| Compound | Symmetry | System | Functional | Remark | Result |
|---|---|---|---|---|---|
| rhombohedral La2YFe9 | R-3m, rhombohedral | - | DFT (PBEsol) | - | density of electronic states g(E) within roughly 0.4 eV on either side of the Fermi level 1.065 states/eV per atom; spin polarization near the Fermi level -30.63 %; largest local spin magnetic moment μ_spin 2.315 μB |
| rhombohedral Ir2CoPt | R3m, rhombohedral | (11-20) slab, 6.7 Å film | HSE06 hybrid DFT | doubtful: it includes the strain energy of another functional's geometry | surface energy 2.5 J m-2 |
| orthorhombic ZrAgZnSn | Pmmm, orthorhombic | neutral zirconium-on-zinc antisite (ZrZn), 32-atom cell, from the pure elements | vdW-DF2 | doubtful: it includes the strain energy of another functional's geometry | formation energy 0.8 eV |
| ZrAuZn2 | - | (110) film, about 9 Å thick, with Cd for the outermost Zn | v2-sregTM | - | density of electronic states g(E) within roughly 0.2 eV on either side of the Fermi level 0.507 states/eV per atom |